Compound  Symmetry  Case  Theory  Azimuthally averaged tensile surface stress [N/m]
FeNi3  P63/mmc  (0001) surface, ending in FeNi3 over FeNi3  r2SCAN meta-GGA  2.4
Zr2Sn (210) surface  Pnma, orthorhombic  Sn-terminated, with 2 Zr beneath  r2SCAN meta-GGA  2.2
fluorite europium difluoride (100) surface  -  terminated by half a layer of Eu, with 2 F beneath  r2SCAN meta-GGA  0.2
ScNi2P2  I4/mmm  (001) surface, ending in half a plane of Sc over P  r2SCAN meta-GGA  1.7
La2Ir3Sb4 (001) surface  Pnma, orthorhombic  terminated by Sb (out of IrSb), with half a layer of La, Ir (out of IrSb), Sb, La, IrSb2, Ir, Ir, IrSb2, La, Sb, IrSb, 2 La, IrSb and Sb beneath  r2SCAN meta-GGA  0.0
tetragonal MnFeAs  P4/nmm  (110) surface, ending in half a plane of Fe over MnAs  r2SCAN meta-GGA  1.1
GaV2O5 (010) surface  P-1, triclinic  terminated by 2 O, with 2 O and GaVO2 beneath  r2SCAN meta-GGA  3.1
Ba3Al2Ge2  Immm  (013) surface, ending in Ba over Al  r2SCAN meta-GGA  0.6
Ca2MnGaO5 (110) surface  Ima2, orthorhombic  terminated by half a layer of Mn, with CaO beneath  r2SCAN meta-GGA  0.6
yttrium pentaphosphide (10-1) surface  P21/m, monoclinic  P-terminated, with YP2 beneath  r2SCAN meta-GGA  1.0
ordered In0.5Ga0.5N (010) surface  Pmc21, orthorhombic  InN-terminated, with Ga beneath  r2SCAN meta-GGA  -0.5
MgRh3Al2 (100) surface  P4/mmm, tetragonal  terminated by half a layer of MgAl2, with 3 Rh beneath  r2SCAN meta-GGA  1.2
Mn2Fe (20-1) surface  C2/c, monoclinic  Mn-terminated, with Fe, Mn and Mn beneath  r2SCAN meta-GGA  0.9
Y6PtSe2S3 (001) surface  C2/m, monoclinic  terminated by half a layer of S, with Y and Se beneath  r2SCAN meta-GGA  0.2
Cr2GeS4 (111) surface  Fd-3m, cubic  terminated by half a layer of Cr, with Ge beneath  r2SCAN meta-GGA  1.1
SrAgZn  Imm2  (110) surface, ending in half a plane of Sr over Ag  r2SCAN meta-GGA  0.3
AgBiP2S6 (10-1) surface  P-1, triclinic  S-terminated, with S, S, S and AgBi beneath  r²SCAN+rVV10  0.3
La3ZnO (110) surface  Imma, orthorhombic  terminated by half a layer of O, with La beneath  r²SCAN+rVV10  0.5
AgRuO3 (0001) surface  R-3, rhombohedral  Ag-terminated, with 3 O beneath  r2SCAN meta-GGA  -1.2
T′-La2PdO4  I4/mmm  (103) surface, ending in half a plane of O over O and La  r2SCAN meta-GGA  1.2
Pt3In7 (100) surface  Im-3m, cubic  terminated by half a layer of In, with PtIn4 beneath  r2SCAN meta-GGA  0.5
Mg5In5Ga2 (311) surface  C2/m, monoclinic  Mg5In5Ga2-terminated, with Mg5In5Ga2 beneath  r2SCAN meta-GGA  1.0
ordered Cd0.5Zn0.5Se (110) surface  Pmn21, orthorhombic  CdZnSe2-terminated, with CdZnSe2 beneath  r²SCAN+rVV10  0.2
Ba5Cr5O14 (10-10) surface  P-3m1, trigonal  Ba2CrO2-terminated, with O beneath  r2SCAN meta-GGA  0.8
LaScPt2Si2  P-3m1  (10-12) surface, ending in Si over Pt  r2SCAN meta-GGA  1.5
CaMg4Sn2 (100) surface  P42/mnm, tetragonal  terminated by half a layer of Ca, with Mg beneath  r2SCAN meta-GGA  -0.1
potassium phosphinate (110) surface  C2/c, monoclinic  H-terminated, with HPO beneath  r2SCAN meta-GGA  0.0
platinum monosilicide (100) surface  P4/nmm, tetragonal  terminated by half a layer of PtSi, with PtSi beneath  r2SCAN meta-GGA  0.3
Ni3VTe2Se2 (110) surface  Cmm2, orthorhombic  terminated by half a layer of Ni, with Te beneath  r2SCAN meta-GGA  0.5
PbTaS2 (10-11) surface  P63/mmc, hexagonal  terminated by half a layer of Pb, with S beneath  r2SCAN meta-GGA  0.3
LaPd4Pt2 (100) surface  I4/mmm, tetragonal  terminated by 2 Pd, with LaPt2 beneath  r2SCAN meta-GGA  2.1
Ba3Al2Se6  C2/c  (010) surface, ending in Ba over 2 Se  r²SCAN+rVV10  0.4